formula & system & theory & remark & result \\
\hline
gaseous ZrF4(NH3) & name: amminetetrafluorozirconium & CCSD(T)//ωB97X-D3(BJ) & not checked against measurements; the ion is at best metastable & vertical detachment energy of the anion 0.85 eV \\
gaseous Co(OAc)3 & name: tris(acetato)cobalt & r2SCAN-D4//ωB97X-D3(BJ) & not checked against measurements; not a one-electron transition, so may not be a spectrum's first strong band & vertical detachment energy of the anion 3.55 eV \\
gaseous Co(CO)2(NO)(SMe2) & name: dicarbonyl(dimethyl sulfide)(nitrosyl)cobalt & r2SCAN-D4//ωB97X-D3(BJ) & not checked against measurements; an electronic state is unsure & vertical photodetachment energy of the anion (loosely associated fragments) 2.43 eV \\
gaseous MoO2Cl2(OH2) & name: aquadichlorodioxomolybdenum & ωB97M-V//ωB97X-D3(BJ) & not checked against measurements; unsure, as CCSD(T) disagrees & vertical photodetachment energy of the anion (loosely associated fragments) 3.67 eV \\